Simulation summary

MoO2I(ads) → MoOI(ads) + O(ads) on the Mo(110) surface was studied in RPBE//rev-vdW-DF2 (remark: a bond is so stretched that an adsorbate may be little more than its pieces; the saddle has no imaginary mode on a rigid slab; an earlier saddle may be higher), where its reaction barrier measured from the adsorbed reactant equals 0.19 eV.
decomposition of surface-bound CH3O to HCHO* and H* on Ru/Si-terminated CsCl-type RuSi (110) was studied in RPBE//rev-vdW-DF2, where its reaction barrier measured from the adsorbed reactant equals 1.26 eV.
Mo(NH2)Br* → Mo(NH)Br* + H* on the Mo/N-terminated β-Mo2N(001) surface was studied in rev-vdW-DF2 (remark: this method missed its lab check; the program warned about an electronic state), where its reaction barrier measured from the adsorbed reactant equals 1.14 eV.
the reaction Rh(C2H4)2* → Rh(C2H4)* + C2H4* on Rh(111) was studied in rev-vdW-DF2 (remark: this method missed its lab check), where its reaction barrier measured from the adsorbed reactant equals 0.09 eV.
Within r2SCAN+rVV10//rev-vdW-DF2, the surface reaction SiClOC(CH3)(CHC(CH3)(O))(ads) → acac(ads) + SiCl(ads) on MnP-type RhSi(011) with Si termination (lattice parameters b < a < c) (acac: acetylacetonate) (remark: the same calculation in rev-vdW-DF2 missed its lab check) is found to have a reaction barrier measured from the adsorbed reactant of 1.56 eV.
Within optB88-vdW//rev-vdW-DF2, the reaction CH3CCH3* → CH3CCH2* + H* on Si/Ti-terminated C54-TiSi2(131) (axes a < b < c) (remark: the same calculation in rev-vdW-DF2 missed its lab check) is found to have a reaction barrier measured from the adsorbed reactant of 0.51 eV.
Within optB88-vdW//rev-vdW-DF2, the reaction Ni(CH2CCH2)(Cp)* → Ni(Cp)* + CH2CCH2* on Si-terminated NiSi2(111) (remark: the same calculation in rev-vdW-DF2 missed its lab check; the barrier may be far too high, as the path may not begin at the reactant's lowest pose) is found to have a reaction barrier measured from the adsorbed reactant of 0.60 eV.
Within rev-vdW-DF2, the reaction Mo((CH3)3CN)(N(CH3)2)2* → Mo((CH3)3CN)(N(CH3)2)* + N(CH3)2* on Si-terminated Mo3Si(110) (remark: this method missed its lab check) is found to have a reaction barrier measured from the adsorbed reactant of 0.36 eV.
Within RPBE//rev-vdW-DF2, the elementary step CCO* + * → CO* + C* on Ni(111) is found to have a reaction barrier measured from the adsorbed reactant of 1.12 eV.
the reaction CHCHCHCCH* → CHCHCCH* + CH* on Si-terminated IrSi(011) (axes b < a < c) was studied in RPBE//rev-vdW-DF2, where its reaction barrier measured from the adsorbed reactant equals 1.53 eV.
Within RPBE//rev-vdW-DF2, breakdown of RuO(C2H5)F3 already adsorbed on ruthenium (0001) into RuOF3* and C2H5* (remark: further bonds break past the saddle) is found to have a reaction barrier measured from the adsorbed reactant of 0.70 eV.
AlCl2(a) → AlCl(a) + Cl(a) on the Al-terminated (110) face of Al3Ta was studied in optB88-vdW//rev-vdW-DF2 (remark: the same calculation in rev-vdW-DF2 missed its lab check), where its reaction barrier measured from the adsorbed reactant equals 0.49 eV.